{"formula": "fluorinated monoclinic HfO2(-111), with 18.3 F per nm², after 4.6 exchanges per nm² of O for 2 F", "case": "one impact of a neutral 50 eV Ar atom, incident along the normal, on a line that passes 0.85 Å from F 2.1 Å below the top and 1.61 Å from Hf 2.9 Å below the top, slab at 0 K, depths below the host's highest atom, negative above it", "xc": "r²SCAN molecular dynamics", "remark": "one trajectory, not a mean", "slab kinetic energy at 315.8 fs [eV]": 15.44, "slab kinetic energy at 399.8 fs [eV]": 13.30}
{"formula": "CuAu-I ordered InGaAs2", "case": "Cd-on-Ga substitution, net charge -1 e, In/Ga ordering on alternate (001) planes, unlike the near-random real alloy", "xc": "DFT-r2SCAN", "remark": "such values missed their lab check, which had only other elements; one k-point can split like atoms by about 0.3 eV", "initial-state In 3d BE shift vs. the perfect crystal (avg. of 8 atoms, 4.2 Å from defect center) [eV]": -0.27, "initial-state Ga 2p BE shift vs. the perfect crystal (avg. of 4 atoms, 4.2 Å from defect center) [eV]": -0.33}
{"formula": "antiferrodistortive strontium titanium oxide", "case": "Hg-on-Ti substitution, spin state with total moment 1 μB for defect charge -1 and 0 μB for defect charge -2", "xc": "HSE06 + one-dimensional multiphonon theory", "remark": "one charge is never the lowest (negative U); the carrier changes its orbital on the way; depends on the cell's size; may include a distortion of the host itself; such values missed their lab check badly, and real capture can be far faster", "direct multiphonon electron capture cross-section at room temperature, charge state -1 [cm²]": 1.1e-19, "direct multiphonon electron capture cross-section at 150 K, charge state -1 [cm²]": 1.4e-20, "direct multiphonon electron capture cross-section at 450 K, charge state -1 [cm²]": 5.8e-19, "direct multiphonon rate coefficient for electron capture at room temperature into the defect with initial charge q = -1 [cm³/s]": 1.3e-12, "local Arrhenius activation energy of the electron-capture cross-section σn at about 300 K, trap charge -1 before capture [eV]": 0.10}
{"formula": "zinc-blende cadmium(II) telluride", "case": "complex of a Te vacancy and a P-on-Te substitution, at the lowest point of the migration energy curve", "xc": "DFT-r2SCAN", "remark": "not checked against measurements", "P_min (q = +1, EF at VBM), lowest principal value of the elastic dipole tensor Pij (P > 0 for expansion) [eV]": 2.0, "middle of the three eigenvalues of the elastic dipole P, charge state q = +1, Fermi level pinned at the VBM, P > 0 for expansion [eV]": 2.0, "largest elastic dipole eigenvalue at charge +1, Fermi energy at the valence-band maximum (positive if the lattice expands) [eV]": 2.8}
{"formula": "the aqueous cleavage of the Si-Si bond of SiH(OH)-SiH2 in the ring SiH(OH)(SiH2)5 (a cluster model of amorphous silicon) by HF", "case": "3 further explicit waters, etchant at 1 mol/L, associative path", "xc": "r²SCAN-D4/SMD//B3LYP-D4", "remark": "this method missed its lab check", "complexation free energy at 25 °C (reactant complex minus separated reactants) [kJ mol⁻¹]": 14.0, "Gibbs activation energy ΔG‡ of TS1 measured from the separate reactants (2 H transfers with formation of the Si-F bond, 25 °C) [kJ mol⁻¹]": 49.6, "G_rel of the 1st intermediate (adduct, T = 25 °C, referenced to separated reactants) [kJ mol⁻¹]": 47.7, "ΔG(separated reactants → TS2) for Si–Si bond cleavage at 25 °C [kJ mol⁻¹]": 78.6, "relative Gibbs energy ΔG of INT2 (bond cleaved, incoming group bound to the central atom, 25 °C, separated reactants as zero) [kJ mol⁻¹]": 57.4, "Gibbs energy ΔG of transition state 3 (involving 2 hydrogen transfers) at 25 °C referenced to the reactants at infinite separation [kJ mol⁻¹]": 51.2}
{"formula": "clean C54 TiSi2(001) surface", "case": "C atom (bonded to 3 H and C; one of 3 alike) of intact adsorbed SiH3(NiPr2), adsorbed at an areal density of 0.64/nm²", "xc": "PBEsol ΔSCF on r²SCAN+rVV10 geometries", "remark": "not checked against measurements; the thin slab distorts; the surface is metastable, as it has a lower form; a bond of the surface opens; the hole is probably overscreened in this small cell; a charge-transfer final state, so the main line may lie higher", "vacuum-referenced C 1s binding-energy shift (work function of the adsorbate-free surface added) vs. gas-phase SiH3(NiPr2) (C bonded to 3 H and C) [eV]": -1.48}
{"formula": "reaction Ni(iPr-dad)2* → Ni(iPr-dad)* + iPr-dad* on Al/Ni-terminated NiAl(110) precovered with 12.2 Al per nm²", "case": "1.64 nm² cell, iPr-dad: 1,4-diisopropyl-1,4-diazabutadiene", "xc": "rev-vdW-DF2", "remark": "this method missed its lab check on clean surfaces' barriers; the barrier may be too high, as the path starts above the reactants' lowest state; no saddle was found on the path; it binds differently on the clean surface; the clean surface's value is doubtful", "change in peak energy of the proposed reaction pathway from the clean surface, both referenced to the gas phase [eV]": 0.99}
{"formula": "Rh", "sg": "Fm-3m", "case": "adsorbed atomic F on the (111) surface, unreconstructed, with the B step (close-packed, with a triangular microfacet), on the vicinal (332) surface with terraces 12.3 Å wide, one F per 8.0 Å of step", "xc": "r²SCAN+rVV10 on rescaled PBEsol geometries", "remark": "this method missed its lab check; run without spin, though the metal is nearly magnetic", "step binding energy (most stable step site vs. most stable terrace site, positive if the step is favored) [eV]": 0.31, "ΔE_step per unit step length (F, terrace → step) [meV/Å]": -39, "base-10 logarithm of the occupation of the most favourable step site relative to the most favourable terrace site (dilute Boltzmann approximation, 25 °C)": 5.3, "base-10 logarithm of the occupation of the most favourable step site relative to the most favourable terrace site (dilute Boltzmann approximation, 200 °C)": 3.3, "base-10 logarithm of the occupation of the most favourable step site relative to the most favourable terrace site (dilute Boltzmann approximation, 400 °C)": 2.3}
{"formula": "H_O-doped Zn2SnO4 (P4122) at 1.56% O-site occupancy, 7.7×10²⁰ cm⁻³", "case": "ordered neutral dopants, site coordinated by 3 Zn + 1 Sn, undoped-host r2SCAN lattice, point symmetry 1, no SOC", "xc": "TASK on r²SCAN geometries", "remark": "not checked against measurements", "Fermi level referenced to the CBM in the charged, jellium-compensated undoped cell with as many conduction electrons [eV]": 0.893}
{"formula": "clean (110)-oriented RuAl surface", "case": "surface Ru atom (bonded to 6 Al and 4 Ru, and to 2 C of the adsorbate; 0.2 Å above the adsorbate-free surface's top heavy atom) beside intact adsorbed CoCp2, adsorbed at an areal density of 1.00/nm²", "xc": "r²SCAN ΔSCF on r²SCAN+rVV10 geometries", "remark": "its lab check passed, but had no case like this; partly dissociated, with a bond stretched by over 18%; may be in another magnetic state; at best metastable, as a reacted form is lower", "Ru 3d5/2 core-level shift with respect to the substrate line [eV]": 0.34, "Ru 3d5/2 CLS in the initial-state approximation, relative to the substrate peak [eV]": 0.33, "final-state component of the Ru 3d5/2 CLS (referenced to the substrate line) [eV]": 0.01}
{"formula": "decomposition of surface-bound N2O to surface-bound NO and N on Mo(110) with 10.7 coadsorbed O atoms per nm²", "case": "1.12 nm² of surface per periodic cell", "xc": "rev-vdW-DF2", "remark": "not checked against measurements; the layer rearranges into a higher form than its reference, and a lower one may exist; an adsorbed state may be short-lived; it may split as it lands; the layer has a lower arrangement that the search missed", "reaction energy with each species adsorbed separately [eV]": -2.37}
{"formula": "RuOF4 adsorbed on Si-precovered Ru(0001) with 11.8 Si atoms per nm²", "case": "1.02 nm² of surface per periodic cell", "xc": "r²SCAN+rVV10//rev-vdW-DF2", "remark": "the same calculation in rev-vdW-DF2 missed its lab check on clean surfaces; the surface itself rearranges; an adsorbed state may be short-lived; it may split as it lands; the layer has a lower arrangement that the search missed", "surface binding energy of the adsorbate, Eb (negative if bound) [eV]": -8.27, "change in adsorbate binding energy from the clean surface (positive = weakened, negative = strengthened) [eV]": -2.86}
{"formula": "diamond-cubic germanium", "sg": "#227", "case": "Sb-vacancy complex, at the measured lattice, charge 0, spin 1/2, about Cs symmetry, nucleus: Ge with 3 Ge at 2.47 Å, with the most spin", "xc": "DFT-HSE06", "remark": "the isotropic part lacks core polarization", "⁷³Ge Fermi contact hyperfine interaction [MHz]": -170, "⁷³Ge dipolar hyperfine constant T (A∥ = a_iso + 2T) [MHz]": -19.9}
{"formula": "osmium (Os)", "sg": "#194", "case": "freestanding 1.08 nm (0001) film, 5-atomic-layer slab, ordered F adsorption on the top side at a coverage of 7.7 × 10¹⁴ atoms/cm², conduction along [11-20] at 300 K", "xc": "DFT-r2SCAN", "remark": "not checked against measurements", "width-normalized ballistic conductance [G₀/nm]": 15.2, "area-specific ballistic conductance G_bal/A [×10¹⁵ S/m²]": 1.09, "Sharvin conductance per unit area relative to the bulk value": 0.927, "fraction of bulk conductivity at the same constant scattering time": 0.670, "ballistic conductance normalized to the clean-film value in the same crystallographic direction": 0.693}
{"formula": "O vacancy near the interface of SiO2 on Si0.75Ge0.25(001) strained to Si", "case": "5.7 Å into the amorphous SiO2 from interface 1, total charge +1, reaction: Si-H-Si → Si-Si + H on a nearby anion", "xc": "DFT-r2SCAN", "remark": "one path at one site in one model; not checked against measurements", "activation energy of the forward reaction [eV]": 2.46}
{"formula": "HfZrO4", "sg": "Pc", "case": "C on O's site next to Ga on Hf's site, polar orthorhombic phase, Hf and Zr in alternate (001) planes, charge -3, on the O site with 2 Hf at 2.12 to 2.24 Å and 2 Zr at 2.15 to 2.26 Å, atom: C with 1 Ga at 1.94 Å, 2 Zr at 2.15 to 2.19 Å and 1 Hf at 2.18 Å, part of the defect", "xc": "r²SCAN ΔSCF", "remark": "such values missed their lab check", "C 1s XPS chemical shift vs. C on the O site (q = -2) [eV]": 0.24, "C 1s BE shift due to initial-state effects, relative to the C-on-O defect at q = -2 [eV]": 0.32, "core-hole screening contribution to the C 1s binding-energy shift with respect to substitutional C_O with charge -2 [eV]": -0.08}
{"formula": "alpha-aluminium oxide", "case": "complex of a Zn-on-Al substitution and a Ge-on-Al substitution, charge +1, spin 1/2, about C1 symmetry, nucleus: Al with 6 O at 1.85 to 1.95 Å, 1.86 Å from the atom with the most spin", "xc": "PBEsol on HSE06 geometries", "quadrupole coupling constant CQ(²⁷Al) [MHz]": -1.78, "spin-up minus spin-down electron count in the atom's Voronoi cell [electrons]": -0.001}
{"formula": "Ni_Sc at the Al3Sc(111)/α-quartz SiO2(0001) coincidence interface with O-terminated SiO2", "case": "areal solute density 1/0.87 nm⁻², commensurate 3:4 surface cells, θ = 30°, ε(SiO2) = 1.7%, 1.7%", "xc": "DFT-PBEsol", "remark": "the same calculation in r2SCAN missed its lab check; an idealized interface, with no sites tried inside the SiO2; the partner has distorted; a lower structure may exist; the conductor would break within itself first; the fracture surfaces are metastable; the bare oxygen-rich face may have a lower form", "ΔW_sep per solute atom (Rice-Wang), solute on the Al3Sc fracture surface, negative for embrittlement [eV]": -0.50}
{"formula": "bare InP(110)", "case": "O atom (bonded to Mo, and to In of the surface; one of 2 alike) of intact adsorbed MoO2Cl2, coverage 0.68 per nm²", "xc": "HSE06 ΔSCF on r²SCAN+rVV10 geometries", "remark": "not checked against measurements; less sure, as electrons probably drifted into a level that the hole pulls down", "O 1s binding energy minus that of O bonded to Mo in gaseous MoO2Cl2 [eV]": -2.64}
{"formula": "amorphous Si3N4 surface with 4.3 NH2 and 4.3 NH groups per nm²", "case": "C atom (in a molecule with no bond to the surface; bonded to 3 H and Si; one of 3 alike) of intact adsorbed SiMe3(NMe2), adsorbed at an areal density of 0.86/nm²", "xc": "HSE06 ΔSCF on r²SCAN+rVV10 geometries", "remark": "its lab check passed, but had no case like this; one small patch, and a learned potential made the glass; the surface is metastable, as it has a lower form", "BE(C 1s) relative to E_vac of the surface prior to adsorption (single-line experimental calibration) [eV]": 288.95}
{"formula": "a-SiO2 (4.1 OH/nm²)", "case": "band of the symmetric Si-Cl stretch of Cl bonded to Si (the higher in wavenumber of 2 such; one mode per cell) at the reacting site after the step O-H* + Si2Cl6 → O-Si(SiCl3)Cl2* + HCl (SiCl3 = trichlorosilyl), cell covering 1.5 square nanometres", "xc": "DFT-PBEsol", "remark": "such values missed their lab check in r2SCAN+rVV10; one small patch, and a learned potential made the glass; the product may have lower forms; less sure, as it couples to atoms that were held", "harmonic wavenumber [cm-1]": 468}
{"formula": "Cu2Al3", "sg": "#164", "case": "complex of an Al vacancy and an interstitial N atom, Al vacancy at Wyckoff 1a", "xc": "DFT-PBEsol", "remark": "not checked against measurements; a lower pair with a displaced host atom isn't counted; only metastable, as the same atoms are lower as a pair", "formation energy relative to the most stable N site in the extreme Cu-rich limit, where a native defect has zero formation energy [eV]": 1.31, "formation energy relative to the most stable N site in the extreme Al-rich limit, where a native defect has zero formation energy [eV]": 1.88, "ΔEf relative to the most stable N site (midpoint chemical potentials) [eV]": 1.55}
{"formula": "bulk InAs (F-43m) in which Sn substitutes for 6.25% of the As (N_Sn = 1.1×10²¹ cm⁻³)", "case": "ordered neutral dopants, lattice constants fixed at pristine r2SCAN+rVV10 values", "xc": "DFT-r2SCAN", "remark": "the same calculation in HSE06 missed its lab check", "spin-orbit correction to the optical mass of the rigid-band host at equal hole concentration [%]": 20}
{"formula": "(110)-oriented GaP with a clean surface", "case": "etch step SF4(g) → F (on 1 Ga) + SF3 (on 1 P) (SF4 breaking its S-F bond), simulation cell with a 1.25 nm² cross-section parallel to the surface", "xc": "r²SCAN+rVV10", "remark": "not checked against measurements; a lower path may exist; no saddle was found", "barrier height measured from the initial state of the reaction path [eV]": 0.00}